crystal & symmetry & case & functional & remark & result & expt. \\
\hline
Al2GaPAs2 & Imm2 & - & DFT-LDA & doubtful: it includes the strain energy of another functional's geometry & ΔE_f -0.45 eV per atom & - \\
NaGdRuH6 & F-43m & - & DFT (r2SCAN) & - & maximum local spin moment 6.793 μB & - \\
Mg3Y2CuAu & C2 & C2 order & AM05 & - & calculated band-gap energy 0.00 eV & - \\
B1 hafnium nitride & - & - & rev-vdW-DF2 & - & B_0 280 GPa & bulk modulus 260 GPa \\
rhombohedral cadmium titanate & - & at 2 GPa & DFT (r2SCAN) & - & unit-cell parameter a 5.245 Å; cell parameter along the c axis 14.83 Å; ρ_calc 5.872 g/cm^3; average nearest-neighbor distance 1.953 Å; min. Cd–1NN distance 2.220 Å; first-shell Cd bond distance (max.) 2.410 Å & CdTiO3 (ilmenite, R-3) at ambient pressure: a = 5.248, c = 14.906 Å (low-temperature form), density 5.8 g/cm³ \\
CuAlC4N4 & P-43m & - & LAK & - & electron effective mass m* 2.59 mₑ & - \\
Nb5Se4 & I4/m & on the lattice of Hf5Se4 & DFT (PBEsol) & - & B_0 61 GPa & - \\
CoAu5 & P4/mmm & - & PBEsol+DMFT & - & calculated band-gap energy 0.00 eV & - \\
C8H6I4 & P-1 & at 3 GPa & r2SCAN+D3(BJ) & - & directional harmonic mean hole mass ⟨1/m_h*⟩⁻¹ 0.852 mₑ & - \\
BaSrScNbO6 & R3 & - & DFT (PBEsol) & - & average volume per atom 13.4 Å^3/atom & - \\
YLu2TaO7 & Cmcm & - & hybrid DFT (HSE06) & - & average volume per atom 12.8 Å^3/atom & - \\
Co2Pt2Ni & Imm2 & -1.5% biaxial strain in the (001) plane & DFT (PBEsol) & - & DOS near E_F (about ±0.2 eV) 1.124 states/eV per atom; spin polarization P close to the Fermi level -54.70 %; maximum local spin moment 1.779 μB; elastic strain energy 6.376 meV/atom; average of the two in-plane principal stresses (tension taken as positive) -5.424 GPa & - \\
AgCu & P4/mmm & - & EAM (force field) & doubtful: it relaxed to a cell whose proportions differ from the given one's by over 8% & lowest Γ-point phonon frequency excluding acoustic modes (imaginary reported as negative) 138.0 cm-1 & - \\
Sc2NiGa & P4/mmm & - & DFT (r2SCAN) & - & DOS near E_F (about ±0.2 eV) 0.551 states/eV per atom; mean magnitude of the group velocity on the Fermi surface 4.230 10⁵ m/s & - \\
Sn2N2BrI & Pmm2 & - & r2SCAN+D3(BJ) & - & average volume per atom 22.6 Å^3/atom & - \\
Co2Ga2Se5 & P-3m1 & at 4.5 GPa & rVV10 & - & unit-cell parameter a 3.694 Å; cell parameter along the c axis 15.15 Å; ρ_calc 6.047 g/cm^3; average nearest-neighbor distance 2.423 Å; min. Co–1NN distance 2.372 Å; first-shell Co bond distance (max.) 2.613 Å & - \\